Simulation summary

YZrN2 in R-3m by r²SCAN -> net moment 0.0 μB per atom
SrSnSe2 in P4/nmm by optB86b-vdW -> net moment 0.0 μB per atom
AlLi$_{5}$SiSe$_{2}$ in P$\bar{3}$m1 by r²SCAN -> bulk modulus 43 GPa
Ac$_{6}$BaSb$_{4}$Te$_{2}$Se in I4/mmm by r²SCAN+rVV10 -> energy of formation -1.7 eV per atom
Sn$_{2}$HfLa$_{2}$Pb$_{6}$Te$_{13}$ in P$\bar{1}$ by r²SCAN+rVV10 -> density 6.98 g/cm³, energy above competing phases 59 meV/atom, cohesive energy 3.80 eV/atom
AsP$_{3}$ in P2$_{1}$/m by r²SCAN+rVV10 -> mean surface energy of the equilibrium shape 0.41 J/m², share of the equilibrium shape on its main form of face 56 %, flatness of the equilibrium shape 3.16, elongation of the equilibrium shape 1.07, sphericity of the equilibrium shape 0.72, formation energy of a 5 nm particle 0.119 eV per atom
KSr$_{4}$GdYAlB$_{6}$O$_{18}$ in P1 by r²SCAN -> bulk modulus 82 GPa
Ni$_{4}$VZr(331) surface in F$\bar{4}$3m by r²SCAN -> surface energy 2.5 J/m²
AgAc$_{2}$LiO$_{4}$ in P4/mmm by r²SCAN -> density 8.14 g/cm³, cohesive energy 5.44 eV/atom
BeB2O4 in Cc by r²SCAN -> shear modulus 179 GPa, Young's modulus 434 GPa
AuAg$_{7}$Si$_{2}$O$_{8}$ in P1 by HSE06 -> calculated least direct gap 2.41 eV, calculated band gap with spin-orbit coupling 1.91 eV
rutile NbO2 in P42/mnm, (210) surface by r²SCAN -> surface energy 1.2 J/m²
PbBe$_{2}$Hf$_{6}$Si$_{4}$Te$_{2}$ in Cmmm by r²SCAN+rVV10 -> net moment 0.0 μB per atom
PbKCl$_{3}$ in Pnma by r²SCAN+rVV10 -> net moment 0.0 μB per atom
Ga$_{3}$Rh$_{4}$Mn in Fd$\bar{3}$m by r²SCAN -> energy of formation -0.7 eV per atom
Ti$_{2}$Ge$_{3}$As in Cmcm by r²SCAN -> volume 16 Å³ per atom
Au$_{4}$Ag$_{2}$Pt$_{3}$ in Cm by r²SCAN+rVV10 -> bulk modulus 185 GPa
Cu2ReCl6 in R-3 by HSE06 -> calculated least direct gap 2.20 eV, calculated band gap with spin-orbit coupling 2.03 eV
Al$_{2}$LaN$_{3}$ in Cmc2$_{1}$ by r²SCAN -> electronic permittivity by r2SCAN 5.68
Sn11AgPd11ScSm12 in Amm2, orthorhombic by r²SCAN -> energy above competing phases 28 meV/atom, states at Fermi level 0.40 per eV per atom
ZrGa$_{2}$O$_{5}$ in Cmcm by r²SCAN -> energy of formation -2.6 eV per atom
Ir$_{3}$BaO$_{6}$ in C2/m by r²SCAN -> volume 15 Å³ per atom
BiBa$_{3}$O$_{5}$ in C2/m by r²SCAN -> shear modulus 28 GPa, Young's modulus 76 GPa
NiBaC$_{2}$ in I$\bar{4}$m2 by GGA-PBEsol -> bulk modulus 64 GPa